DFT results

crystal, case, method, net Bader charge on the reacting Si atom at the saddle point [e], net Bader charge on the reacting O atom at the saddle point [e], net Bader charge on the reacting C atom at the saddle point [e], net Bader charge on the reacting F atom at the saddle point [e]
hydroxylated α-cristobalite SiO2(101) with 4.9 single silanols per nm², "etch step (*O)3SiF + CH2F2(g) → (*O)2SiF2 + *OCH2F (CH2F2 breaking the Si-O back bond), 1.63 nm² cell", r2SCAN+rVV10, 3.38, -1.57, 0.93, -0.84